{"compound": "Os2Al3", "space_group": "I4/mmm", "system": "random distribution of Os on the Al sublattice, 6.0 per 100 lattice sites, or 10% of the Al sites, begun with parallel moments", "method": "LDA on PBEsol geometries", "magnetic moment magnitude averaged over atoms [μB]": 0.01, "maximum absolute atomic magnetic moment [μB]": 0.90}
{"compound": "cobalt", "space_group": "P6_3/mmc", "system": "random distribution of Si on the Co sublattice, 12.0 per 100 lattice sites, begun with parallel moments", "method": "GGA-PBEsol", "magnetic moment magnitude averaged over atoms [μB]": 1.18, "maximum absolute atomic magnetic moment [μB]": 1.59}